Computed values

Crystal; Symmetry; Method; Strongest infrared line [cm-1]; Strongest infrared line's intensity [km/mol]; Total infrared intensity [km/mol]; Highest polar longitudinal frequency [cm-1]
Ca₂AlRuO₆ (calcium aluminum ruthenium oxide); No. 12; r²SCAN and HSE06; 334; 2011; 12489; 820